DFT results

NiAs-type CrSb (11-20) surface, t_film = 8.0 Å
functional: PBE
surface energy: 1.0 J/m2

CoTa2 (1 0 1) surface (space group I4/mcm), t_film = 9.5 Å
functional: LDA
remark: doubtful: it includes the strain energy of another functional's geometry
surface energy: 3.4 J/m2

γ-GaSe (space group R3m), free-standing 2D crystal, 1-layer-thick film
functional: r²SCAN+D4
hole mass (harmonic mean over directions): 2.903 m_e

fluorite-type CuAl2 (space group Fm-3m)
functional: SCAN
density of states within about 0.4 eV of the Fermi level: 0.260 states/eV per atom

TiSi3C4 (space group P3m1)
functional: PET-OMAD-S (machine-learned potential)
volume: 11 Å³/atom

NiCuAl2 (space group Cm), (010) surface, 5.8 Å film
functional: r2SCAN
calculated band gap: 0.0 eV

BPS4 (space group I-4)
functional: PBEsol
static permittivity: 8

MoSiC2 (space group P63mc), (11-20) surface, 7.7 Å film
functional: LDA
work function: 4.9 eV

rutile TiO2 (1 0 0) surface (space group P42/mnm), t_film = 4.6 Å
functional: WC
electron affinity: 4.7 eV
measured: TiO2 (rutile, P42/mnm): electron affinity = 4 eV (single crystal, derived from Au barrier height, assuming effective mass 9 m0, Au Schottky barrier)

CdZn (space group P-6m2), (11-20) surface, 10.2 Å film
functional: PBE
mean distance to the nearest neighbour: 2.789 Å
distance between the film's outermost nuclei: 9.589 Å
shortest distance between two atoms: 2.672 Å

Zn2Ga2InAlO8 (space group Pm)
functional: HSE06@PBE
calculated band gap: 3.4 eV

Pb2PF (space group R-3m)
functional: r2SCAN
lattice constant a: 4.145 Å
lattice constant c: 18.37 Å

cubic RbBH4 (space group F-43m)
functional: PBE
remark: doubtful
lattice constant a: 7.035 Å

BaSb2 (0 1 0) surface (space group C2/m), t_film = 7.7 Å
functional: PBE
surface energy: 0.3 J/m2

face-centered cubic Au (1 1 1) surface, t_film = 7.1 Å
functional: WC
density of states within about 0.2 eV of the Fermi level: 0.323 states/eV per atom

PbSn4Te5 (space group I4/mmm), (110) surface, 9.7 Å film
functional: PBE
electron affinity: 3.9 eV